{"formula": "tetragonal NiCuS2", "sg": "No. 115", "xc": "r2SCAN+rVV10", "compression modulus [GPa]": 37}
{"formula": "orthorhombic ZrV3C2N2", "sg": "No. 47", "xc": "PBEsol", "compression modulus [GPa]": 301}
{"formula": "TaRhCoCu", "sg": "F-43m", "xc": "PBEsol", "compression modulus [GPa]": 246}
{"formula": "monoclinic BaSr4Te5", "sg": "No. 12", "xc": "r2SCAN", "compression modulus [GPa]": 34}
{"formula": "rhombohedral NaAlSn2O6", "sg": "No. 146", "xc": "PBEsol", "compression modulus [GPa]": 153}
{"formula": "tetragonal KGaGeS4", "sg": "No. 82", "xc": "MACE-MPA-0 (machine-learned potential)", "compression modulus [GPa]": 23}
{"formula": "triclinic K4ICl7", "sg": "No. 1", "xc": "PET-OMAD-S (machine-learned potential)", "compression modulus [GPa]": 12}
{"formula": "trigonal Nb4Ti2Mo3", "sg": "No. 164", "xc": "PBEsol", "compression modulus [GPa]": 195}
{"formula": "cubic ScPd", "sg": "No. 221", "xc": "PET-OMAD-S (machine-learned potential)", "compression modulus [GPa]": 113}
{"formula": "InPbS3", "sg": "P-31m", "xc": "rVV10", "compression modulus [GPa]": 28}
{"formula": "tetragonal Y3Sc2InN6", "sg": "No. 123", "xc": "PET-MAD-S 1.6 (machine-learned potential)", "compression modulus [GPa]": 162}
{"formula": "orthorhombic LaGaTeSe", "sg": "No. 26", "xc": "PET-OMat-S (machine-learned potential)", "compression modulus [GPa]": 52}
{"formula": "monoclinic HfSnO4", "sg": "No. 11", "xc": "r2SCAN", "compression modulus [GPa]": 166}
{"formula": "tetragonal Zn4S3Te", "sg": "No. 121", "xc": "PBEsol", "compression modulus [GPa]": 69}
{"formula": "monoclinic Ag2Te2Se", "sg": "No. 12", "xc": "HSE06", "compression modulus [GPa]": 54}
{"formula": "tetragonal Mn2OsAl3", "sg": "No. 123", "xc": "MACE-MPA-0 (machine-learned potential)", "compression modulus [GPa]": 121}